Calculated properties

compound & case & method & remark & log10(r_net / s⁻¹) per site at 250 °C, competing reactions neglected & log10(r_net / s⁻¹) per site at 400 °C, competing reactions neglected & log10(r_net / s⁻¹) per site at 550 °C, competing reactions neglected \\
\hline
amorphous SiO2 with 4.1 OH per nm² & reaction O-H* + MoO2Cl2 → O-MoO2Cl* + HCl at a full inhibitor layer of trimethoxy(phenyl)silane (bound by SiPh(OMe)3 + H* → SiC8H11O2* + CH4O; 2.1 per nm²), 1.45 nm² cell, gas at 10 Pa & transition-state theory on r2SCAN+rVV10 & not checked against measurements; one patch of a glass that a learned potential made; the slab has a lower form; with estimated vibrations & 1.6 & 1.0 & 0.7 \\